| formula | space group | system | method | remark | result |
|---|---|---|---|---|---|
| GaSb | F-43m | under uniaxial compression along [110], all other stress components relaxed | r2SCAN meta-GGA | not checked against measurements | ideal compressive strength (first peak of the true stress) 16.0 GPa; engineering compressive strain at the peak stress 14.6 %; ratio of the ideal strength to the Young's modulus 0.180 |
| TiSi2 | Fddd | C54 structure, axes b < a < c, uniaxial compression along [100], other stresses relaxed | DFT (PBEsol) | not checked against measurements; in r2SCAN an instability sets in before the peak; the crystal gives way abruptly | ideal compressive strength (first peak of the true stress) 76.8 GPa; engineering compressive strain at the peak stress 14.5 % |
| BAs | F-43m | under uniaxial compression along [111], all other stress components relaxed | HSE06 on r²SCAN geometries | not checked against measurements | ideal compressive strength (estimated at r2SCAN's peak strain) 98.5 GPa |